First-principles data

Within r2SCAN+rVV10 with HSE06 band edges, Bi on Al's site in GaAlSb2 (P-4m2) (an ordered alloy) (remark: spin-orbit coupling matters here, and is left out; a charge may not be stable) is found to have a transition level ε(2+/1+) measured from the VBM of 0.17 eV and a transition level ε(2+/1+) measured down from the CBM of 0.92 eV. the gas-phase oxidative addition CuCp + HCl → CuHCpCl was studied in PBE0-D3(BJ)//ωB97X-D3(BJ) (remark: the same calculation in ωB97M-V missed its lab check on transition metals' reaction enthalpies; a species has a lower, rearranged form; the path may end in a higher isomer of the product; a species is a high-lying triplet, not what would really form), where its enthalpy change from reactants to products at 298 K equals 62.2 kJ mol⁻¹. Within HSE06, C on Si's site next to a vacancy of Si in beta-Si3N4 (P63/m) (in its lowest form at each charge) (remark: the spin is unsure; not checked against measurements) is found to have a relaxation volume ΔV<sub>rel</sub> of the 0 charge state of -1.5 Å3. Within r2SCAN+rVV10, the reaction O-Ta(NtBu)(NEt2)2* + H2O → O-Ta(NtBu)(NEt2)(OH)* + HNEt2 (co-reactant's ligand exchange; following O-H* + Ta(NtBu)(NEt2)3 → O-Ta(NtBu)(NEt2)2* + HNEt2; the grafted Ta is bonded to two O of the surface) on hydroxylated monoclinic HfO<sub>2</sub>(-111) with 2.3×10¹⁴ cm⁻² terminal and 2.3×10¹⁴ cm⁻² bridging OH groups (1.31 nm² surface cell) is found to have a Ta-O bond length of the newly formed bond in the product of 2.09 angstrom. the gas-phase ligand exchange SiHCl(CH2CH3)2 + Zn(C2H5)2 → SiH(CH2CH3)3 + Zn(C2H5)Cl was studied in transition-state theory with Eckart tunneling on ωB97M-V//ωB97X-D3(BJ) (remark: not checked against measurements), where its log10(k<sub>∞</sub>/k<sub>coll</sub>) at 100 °C equals -21.3, its log10(k<sub>∞</sub>/k<sub>coll</sub>) at 200 °C equals -18.3, its log10(k<sub>∞</sub>/k<sub>coll</sub>) at 300 °C equals -16.4 and its log10(k<sub>∞</sub>/k<sub>coll</sub>) at 400 °C equals -15.0. Within r2SCAN on HSE06 geometries, Ca on Ga's site next to Ti on Ga's site in β-Ga2O3 (C2/m) (charge +1, spin 1/2, on the Ga site with 6 O at a mean 2.00 Å and the Ga site with 6 O at a mean 2.00 Å, about C1 symmetry, nucleus: Ca with 6 O at 2.14 to 2.30 Å, part of the defect, 2.3 Å from the atom with the most spin) (remark: the sign means little, as η is near 1) is found to have a ⁴³Ca nuclear quadrupole coupling constant of -3.71 MHz. Within HISS + one-dimensional multiphonon theory with HSE06 coupling, Mg on Si's site next to P on C's site in 4H-SiC (P63mc) (on the quasi-cubic site of C and the quasi-cubic site of Si, net spin 2 μB at charge +1 and 1 μB at charge 0) (remark: the spin is unsure; from an extrapolated curve; such values missed their lab check badly, and real capture can be far faster) is found to have a hole capture cross-section σ<sub>p</sub> at room temperature via direct multiphonon emission, defect charge q = 0 before capture of 1e-14 cm². Within PBE0-D3(BJ)/SMD//B3LYP-D4, the wet-etch step in which aqueous F⁻ together with NH<sub>4</sub>⁺ breaks the Si-Ge bond of SiH(GeH<sub>3</sub>)(OH)-GeH<sub>3</sub> (cluster model for SiGe) (associative mechanism, 3 additional explicit waters, preformed etchant complex at 1 mol/L) (remark: this method missed its lab check) is found to have a G(reactant complex) − G(separated reactants) at 25 °C of 13.0 kJ mol⁻¹, a free energy of intermediate 1 (adduct) at 25 °C with respect to the separated reactants of 36.7 kJ mol⁻¹, a Gibbs free energy of TS2 (Si–Ge bond cleavage) relative to the separated reactants at 25 °C of 51.5 kJ mol⁻¹, a G(INT2) − G(separated reactants) at 25 °C (bond broken, new group on the center) of 36.4 kJ mol⁻¹, a Gibbs free energy of TS3 (H transfer) relative to the separated reactants at 25 °C of 34.1 kJ mol⁻¹ and a ΔG<sub>PC</sub> relative to isolated reactants (T = 25 °C) of -43.4 kJ mol⁻¹. Within r2SCAN+rVV10, a free-standing (001) slab of monoclinic (P21/c) ZrO<sub>2</sub> with 6 cation layers ((2×1) surface supercell, unpassivated, 1 La_Zr + 1 F_O per 54 Å², dopants in the subsurface (second) cation layer) (remark: not checked against measurements) is found to have a lanthanum dissolution energy (hexagonal La<sub>2</sub>O<sub>3</sub> + HF in, monoclinic ZrO<sub>2</sub> + H<sub>2</sub>O out) of -1.157 eV per La and a vacuum-level offset of the doped film minus that of the undoped film (dopant-side face relative to the opposite face) of 0.35 eV. zinc-doped SiGe (F-43m) with a dopant concentration of 7.3×10²⁰ atoms/cm³ (3.12% of the germanium replaced) (ordered alloy, periodically repeated neutral dopants, lattice constants fixed at the undoped r2SCAN values, no SOC) was studied in HSE06 on r2SCAN geometries (remark: not checked against measurements; the band is ill-defined at some k-points; the Fermi level is uncertain), where its Fermi level position below the valence band maximum equals 0.412 eV and its E<sub>C</sub> − E<sub>F</sub> equals 1.285 eV. Ni migration by the vacancy mechanism in Ti (P63/mmc) (on Ti's site, paired with a vacancy of Ti) was studied in PBEsol on r2SCAN geometries (remark: not checked against measurements), where its solute–vacancy binding energy (positive = attractive) equals 0.07 eV. Within ωB97X-D3(BJ), the pre-reactive complex for the protonolysis reaction TiCl<sub>4</sub> + CH<sub>3</sub>CH<sub>2</sub>OH → Ti(CH<sub>3</sub>CH<sub>2</sub>O)Cl<sub>3</sub> + HCl in the gas phase (singlet state) is found to have an interatomic distance R(Ti-Cl) for the bond cleaved during the reaction of 2.22 angstrom, a Mayer bond order of the Ti–Cl bond broken in the reaction of 1.06, an interatomic distance R(H-O) for the bond cleaved during the reaction of 0.97 angstrom, a Mayer bond order of the H–O bond broken in the reaction of 0.94, a Ti–O separation for the bond created by the reaction of 2.22 angstrom and a MBO(Ti–O) for the bond formed during the reaction of 0.31. Within HSE06-D3(BJ)//r2SCAN+rVV10, the reaction Sb(CH3)3(g) → Sb(CH3)2* + CH3* (dissociative adsorption) at the two atoms of one dimer (bare As and bare As) on c(4×4)β reconstruction of clean GaAs(001) (at the center dimer of a dimer block, 1.28 nm² supercell) (remark: not checked against measurements) is found to have an E<sub>ads</sub> before reaction (negative = bound) of -0.75 eV and a ΔE<sub>rxn</sub> from the separated reactants to the product, at the most favourable site found of -1.19 eV. Within HSE06, a defect pair of a manganese-for-gallium substitution and a silicon-for-gallium substitution in hexagonal gallium mononitride (charge 0, spin 5/2, about Cs symmetry, nucleus: Ga with 4 N at 1.90 to 2.03 Å, 3.17 Å from the atom with the most spin, mean of 2 alike) is found to have a ⁶⁹Ga quadrupolar coupling constant C<sub>Q</sub> of 17.2 MHz, a quadrupolar asymmetry parameter η<sub>Q</sub> of 0.78, a local spin population from Voronoi analysis of 0.007 electrons, a l = 0 projected spin population in the atom's PAW sphere of 0.002 electrons, a p-orbital spin population in the atom's PAW sphere of 0.002 electrons and a d-projected spin magnetization within the atom's PAW sphere of 0.002 electrons. a single Rh atom adsorbed on a pseudomorphic Co single layer on Rh(111) was studied in RPBE (remark: the same calculation in r2SCAN+rVV10 missed its lab check on metal adatoms; it's partly embedded in the top layer; the added element's arrangement is assumed), where its adatom adsorption energy, E<sub>ads</sub> = E(slab+atom) − E(slab) − E(atom) equals -4.418 eV. Within rev-vdW-DF2, Al(CH<sub>3</sub>CH(CH<sub>2</sub>)CH<sub>3</sub>)2(N,N'-dimethylacetamidinate) adsorbed on IrAl(110) with mixed Al–Ir termination (Me-amd: N,N'-dimethylacetamidinate) (remark: this method missed its lab check on binding energies) is found to have an adsorption free energy in the harmonic approximation at 300 °C and 10 Pa of -0.27 eV and an adsorption free energy in the harmonic approximation at 400 °C and 10 Pa of 0.08 eV.